- Hf₂Pt₉Bi in P4/mmm: r2SCAN meta-GGA Bi 6p PDOS per atom integrated over occupied states 3.0, centroid of the occupied Bi 6p PDOS (E_F = 0) -5.42 eV
- Ti₂MnIr in P4/mmm: r2SCAN meta-GGA C_abs/V of a small sphere in water (400–700 nm) 7.7 μm²/μm³, C_abs/V of a small sphere in water (700–1350 nm) 2.5 μm²/μm³
- TaMoS₄ in Cmm2: r²SCAN+rVV10 Ta 5d PDOS per atom integrated over occupied states 3.8, Mo 4d PDOS per atom integrated over occupied states 5.1, centroid of the occupied Mo 4d PDOS (E_VBM = 0) -2.89 eV, S 3p PDOS per atom integrated over occupied states 4.3, centroid of the occupied S 3p PDOS (E_VBM = 0) -3.15 eV
- Ca₃Pd₄As₄ in Pmmm: r2SCAN meta-GGA (ρλ)_max (worst transport axis) 34.9 ×10⁻¹⁶ Ω m²